First-principles data

GeCl$_4$ adsorbate on a bare germanium (100) substrate, p(2×2) buckled-dimer surface, undissociated, 0.78 molecules/nm² | r2SCAN+rVV10 (remark: this method missed its lab check; at best metastable, as a reacted form is lower in r2SCAN+rVV10) | adsorption energy, negative when adsorption is favourable -0.47 eV
Ru adatom on Cu(2 ML)/Ru(0001), pseudomorphic | transition-state theory on r2SCAN+rVV10 (remark: not checked against measurements; the adatom is metastable, as it's lower once it enters or rearranges the surface; the added element's arrangement is assumed; the prefactor is assumed, and may be tenfold off) | site-exchange rate per path with a top-layer atom, 25 °C 1.6e+07 s⁻¹ | site-exchange rate per path with a top-layer atom, 100 °C 2.7e+08 s⁻¹ | site-exchange rate per path with a top-layer atom, 250 °C 7.2e+09 s⁻¹ | site-exchange rate per path with a top-layer atom, 400 °C 4.7e+10 s⁻¹
wurtzite GaN, Pt interstitial, spin magnetic moments of 0 and 1 μB in charge states +4 and +3, respectively | HISS (remark: one charge is never the lowest (negative U); the carrier changes its orbital on the way; such barriers missed their lab check, and real ones can be far lower) | nonradiative electron capture barrier in the Marcus approximation, charge state +4 before capture 1.51 eV | classical activation energy for hole capture at charge +3, from the CC diagram 0.08 eV | Marcus-theory energy barrier to hole capture, initial charge +3 0.08 eV
electron-attachment-induced cleavage of vapor-phase ClCO into neutral CO and the atomic chlorine anion | CCSD(T)//ωB97X-D3(BJ) (remark: not checked against measurements) | thermochemical onset at 0 K -3.31 eV
reaction Cu(cyclo[CH2CH2CHCHCH2CHCHCH])(hfac)* → Cu(hfac)* + cyclo[CH2CH2CHCHCH2CHCHCH]* on Cu(111), hfac: hexafluoroacetylacetonate | r2SCAN+rVV10//rev-vdW-DF2 (remark: this method puts whole depositions too far uphill) | reaction energy E$_{rxn}$, non-interacting separate adsorbates 0.15 eV
amorphous phase of In-Ga-Zn-O with 2:1:1 cation stoichiometry, O atom (bonded to 1 In, 1 Ga and 1 Zn; 2.59 Å from the defect) at interstitial H (charge -1; as H on metal; nearest metals Ga at 1.8 Å, In at 2.0 Å, Zn at 2.5 Å, In at 3.1 Å and Ga at 3.2 Å) | r²SCAN (remark: not checked against measurements; a learned potential made the glass; usually not the lowest form at this charge; without the cell's charged background, about 0.2 eV higher per unit of positive charge; with the core hole its sign may differ) | initial-state oxygen 1s core-electron binding energy minus its mean value in the film without defects -0.25 eV | O 1s binding energy shift without final-state effects, relative to the same atom in the absence of the defect -0.31 eV
amorphous Ga$_2$O$_3$, O atom (bonded to 3 Ga; 3.47 Å from the defect) at interstitial H (charge +1; as a hydroxyl; nearest metals Ga at 2.4 Å, Ga at 2.5 Å, Ga at 2.5 Å, Ga at 2.7 Å and Ga at 2.8 Å) | r²SCAN (remark: not checked against measurements; a learned potential made the glass; without the cell's charged background, about 0.2 eV higher per unit of positive charge; with the core hole its sign may differ) | initial-state oxygen 1s core-electron binding energy minus its mean value in the film without defects 0.16 eV | O 1s binding energy shift without final-state effects, relative to the same atom in the absence of the defect -0.13 eV
ordered In$_{0.125}$Al$_{0.875}$N [Cm], Mg replacing In, ordered compound, μ$_i$ set to the pure elements | HSE06 (remark: not checked against measurements) | E$_{form}$ (E$_F$ at midgap) -1.46 eV | most stable charge state with the Fermi level at midgap -1 e | E$_f$(q = 0, E$_F$ = E$_{VBM}$) 0.16 eV | E$_f$(q = -1, E$_F$ = E$_{VBM}$) 0.81 eV
rutile GeO$_2$, Y replacing Ge, q = -1, defect density 1×10²⁰ cm⁻³, without phonon-carrier scattering | r2SCAN + T-matrix and Boltzmann transport (remark: this method missed its lab check on dopants that give free carriers; the defect's scattering is probably a little low; rough, as an atom is too loosely held to be harmonic) | phonon thermal conductivity normal to the c-axis at room temperature 33.8 W/(m·K) | lattice thermal conductivity along the c axis at room temperature 53.3 W/(m·K)
gas-phase reaction Bi(iBu)3 → Bi(iBu)2 + iBu | a collision-limit estimate on ωB97M(2)//PBE0-D3(BJ) (remark: not checked against measurements) | maximum possible log10 k∞ at 200 °C, k∞ in s⁻¹ -2.8 | maximum possible log10 k∞ at 300 °C, k∞ in s⁻¹ 1.3 | maximum possible log10 k∞ at 400 °C, k∞ in s⁻¹ 4.3
substitutional Si on the Hf site in the W(001)/orthorhombic Hf$_{0.5}$Zr$_{0.5}$O$_2$/W(001) stack, 1.0 Å off the electrode's outermost plane at interface 1, site: 6 O, 7.5×10¹³ per cm² | HSE06 (remark: one site in one model; the defect moves or rebonds away from this site; includes a wider rearrangement of the stack; only its sign was checked against measurements) | ΔΦ$_B$,n (> 0 when the effective work function increases) 0.17 eV
gaseous Zr(SH)4, name: tetrakis(sulfanyl)zirconium | ωB97X-D3(BJ) | q$_{Hirshfeld}$(Zr) 0.50 e | Hirshfeld charge on each SH ligand -0.12 e